Calculated properties

Q: What does ωB97X-D3(BJ) give for gaseous RhF2(NH2)⁻ (doublet, anion of: amidodifluororhodium)?
A: The distance between the central Rh atom and a coordinating F atom is 1.956 Å, the r(Rh-N) is 1.961 Å, the angle F-Rh-F is 172 ° and the F–Rh–N angle is 93 °.

Task: estimate the r2SCAN+rVV10 result for the reaction Si-F + HCl → Si-Cl + HF of one molecule with one Si-F bond in fluorinated silica glass (SiOF) at 7 at.% F (simulated as Si36F8O68) (one 1.58 Å bond selected for low TS energy, d(Si–F) = 1.58 Å and d(Si–O) = 1.60, 1.61, 1.61 Å at the attacked Si, leaving F bonded to 1 Si) (remark: not checked against measurements; the glass is a bond-switching model).
Answer: insertion energy of the intact molecule from the gas phase to a site beside the bond in the empty glass -0.27 eV

Task: estimate the r2SCAN molecular dynamics result for the recoil ejection of H from the surface of α-cristobalite SiO2(101) with 4.9 Si-H per nm² (primary knock-on atom H in the topmost position, 1 H–Si bond to the slab, directed along the normal toward vacuum, 1.63 nm² cell, 0 K) (remark: not checked against measurements; from the kinematics of one elastic head-on hit from behind, so not a sputtering threshold).
Answer: lowest helium-ion bombardment energy capable of producing the threshold recoil 6.84 eV, lowest neon-ion bombardment energy capable of producing the threshold recoil 24.3 eV, lowest argon-ion bombardment energy capable of producing the threshold recoil 45.8 eV, lowest krypton-ion bombardment energy capable of producing the threshold recoil 93.7 eV, lowest xenon-ion bombardment energy capable of producing the threshold recoil 145 eV and minimum electron kinetic energy needed to reach the recoil threshold 2.02 keV

Q: What does rev-vdW-DF2 on r2SCAN+rVV10 geometries give for the reaction Si-O + HCl → Si-Cl + H-O of one molecule with one Si-O bond in OSG (SiCOH) with two methyl groups per three Si atoms (modeled as Si27C18O45H54) (scissile bond 1.64 Å, one site picked for low product energy, Si reaction center bound to 3 O and 1 C, departing O bound to 2 Si at 140° from the scissile bond) (remark: not checked against measurements; the glass is a bond-switching model)?
A: The insertion energy of the intact molecule from the gas phase to a site beside the bond in the empty glass is -0.15 eV.

Task: estimate the HSE06 (partly with r2SCAN force constants) + T-matrix and Boltzmann transport result for Ge on As's site in zinc-blende AlAs (F-43m) (charge -1, no free-carrier scattering, 1e20 defects/cm³) (remark: the same calculation in r2SCAN missed its lab check on dopants that give free carriers; the change in the bonds probably reaches beyond the atoms calculated).
Answer: mean inverse phonon lifetime at 0.5 THz from the defect mass difference alone 1.5e-05 ns⁻¹, mean inverse phonon lifetime at 1 THz from the defect mass difference alone 0.00027 ns⁻¹, mean inverse phonon lifetime at 1.5 THz from the defect mass difference alone 0.0017 ns⁻¹, mean inverse phonon lifetime at 2 THz from the defect mass difference alone 0.0077 ns⁻¹, mean inverse phonon lifetime at 3 THz from the defect mass difference alone 0.084 ns⁻¹ and mean inverse phonon lifetime at 4 THz from the defect mass difference alone 0.093 ns⁻¹

Task: estimate the rev-vdW-DF2 result for the reaction Al(C2H5)* + H* → Al* + C2H6* on Al-terminated θ-CuAl2(001) (remark: this method missed its lab check; a lower minimum lies just before the saddle).
Answer: E_act vs. separately adsorbed reactants 1.33 eV

Task: estimate the PBEsol on r2SCAN geometries result for the midpoint of the slip by 1/6[11-2] on (111) in a random fcc Al0.917Mg0.083 alloy (without segregation) (remark: not checked against measurements).
Answer: generalised stacking fault energy 152 mJ/m²

Task: estimate the DD-PBE0 on HSE06 geometries result for Mg on In's site next to a vacancy of In in bixbyite In2O3 (Ia-3) (charge -1, spin 1/2, on the In site with 6 O at a mean 2.18 Å and the In site with 6 O at a mean 2.19 Å, about C1 symmetry, nucleus: Mg with 5 O at 2.05 to 2.15 Å, part of the defect, 2.52 Å from the atom with the most spin) (remark: the isotropic part lacks core polarization).
Answer: A_iso(²⁵Mg) 0.45 MHz and b(²⁵Mg) = (A∥ − a)/2 -0.20 MHz